CuGa4AlTe8 (P-42m), uniaxially strained by +3% along [001] / GGA-PBEsol / onset of strong absorption (10 per μm): 1.553 eV / reflectance at 589 nm: 38.02 % / refractive index at 589 nm: 3.918 / extinction coefficient at 589 nm: 1.049 / refractive index at 193 nm: 1.226 / extinction coefficient at 193 nm: 2.269
BaW2O6 (P-31m) / GGA-PBEsol / shear modulus (Hill average): 21.89 GPa / Young's modulus (Hill average): 60.89 GPa / elastic constant C11: 188.1 GPa / elastic constant C12: 155.9 GPa / elastic constant C13: 53.37 GPa / elastic constant C33: 82.10 GPa
Rb2NbCl6 (Fm-3m) / AM05 / bulk modulus: 11 GPa
Ta4Mn (I4/m) / r²SCAN / bulk modulus: 217 GPa
NbMo11 (Immm) / r²SCAN / volume: 15.9 Å³ per atom
NbCd3 (Pm-3m) / GGA-PBEsol / energy of formation: 0.11 eV per atom
MnFe4PdNi2 (Pmmm) / OFR2 / density of states within about 0.2 eV of the Fermi level: 0.614 states/eV per atom / spin polarisation near the Fermi level: -48.39 % / largest spin moment on one atom: 3.435 μB
Ca2GeF8 (C2/m), at the lattice parameters of Sr2GeF8 / GGA-PBEsol / theoretical band gap: 5.12 eV
RbCo3O6 (C2/m), +2% equibiaxial strain in (010) / BEEF-vdW / density of states within about 0.2 eV of the Fermi level: 0.654 states/eV per atom / spin polarisation near the Fermi level: -92.40 % / largest spin moment on one atom: 0.536 μB
Y3MnAl3Si2 (P-62m) / MS2 / density of states within about 0.2 eV of the Fermi level: 0.434 states/eV per atom / spin polarisation near the Fermi level: -33.09 % / largest spin moment on one atom: 2.582 μB
Pb5Si4C3 (Pm), pressure: 1 GPa / r²SCAN / longest distance from C to its first shell of neighbours: 1.802 Å / change in volume: -1.834 %
Cd3Pb2Se3TeS (Cm) / GGA-PBEsol / hole mass (harmonic mean over directions): 0.614 m_e
CuCaAlSe3 (Cm) / SG4 (remark: without LO-TO splitting) / top optical phonon: 377 cm⁻¹
VAu (P4/mmm) / GGA-PBEsol / elastic Debye temperature: 319.4 K
ordered YAs0.5Sb0.5 (P3m1), pressure: 6 GPa / HSE / density of states within about 0.2 eV of the Fermi level: 0.119 states/eV per atom
ScMnPt4 (F-43m) / r²SCAN / density of states within about 0.2 eV of the Fermi level: 0.557 states/eV per atom / spin polarisation near the Fermi level: -33.46 % / largest spin moment on one atom: 4.357 μB
Rh4CoSi2 (R-3m), 120° spiral magnetic order / HSE12s (remark: doubtful) / energy relative to the parallel start: -42.71 meV per Co atom
K2NaAg3C6 (C2/m) / r²SCAN / mean electron mass: 0.49 electron masses
Ti2PtNiGe2 (R3m) / MACE-MPA-0 (machine-learned potential) / elastic constant C44: 54.03 GPa / Poisson's ratio (Hill average): 0.332 / longitudinal speed of sound in a polycrystal: 5.224 km/s / transverse speed of sound in a polycrystal: 2.621 km/s / elastic Debye temperature: 342.4 K
RbInBiH (P3m1) / LDA / volume: 28.4 Å³ per atom
Sc6MoO12 (R-3) / LDA (remark: doubtful: it includes the strain energy of another functional's geometry) / energy of formation: -3.61 eV per atom
BaSr3SeTe3 (Amm2), -2% biaxial strain in the (010) plane / HSE / lattice constant a: 4.620 Å / lattice constant b: 13.49 Å / lattice constant c: 9.257 Å / density: 4.963 g/cm³ / mean distance to the nearest neighbour: 3.237 Å / shortest distance from Ba to its first shell of neighbours: 3.253 Å
Bi2Si3O9 (P63/m), pressure: 8 GPa / HLE17 / mean electron mass: 1.08 electron masses
B19 TiAu (Pmma), -1.5% uniaxial strain along [010] / PBEsol+DMFT / largest lasting moment of a d shell in the paramagnet: 0.571 μB / largest instantaneous moment of a d shell: 1.740 μB / mass enhancement of the quasiparticles: 1.608